Simulation summary

cubic BSb (boron antimonide) in F-43m, No. 216; MS2; electron effective mass 0.32 electron masses
rock-salt lithium iodide, biaxially strained by +0.75% in the (001) plane; GGA-PBE (remark: doubtful: the result may owe much to the strain of another method's geometry); electron effective mass 0.57 electron masses
Cd2ZnSe3 in I-4m2; mBJ; electron effective mass 0.18 electron masses
zinc-blende BP in F-43m; GGA-PBEsol; electron effective mass 0.31 electron masses; vs measured: electron mass = 0.67 m_e (zincblende, 300 K)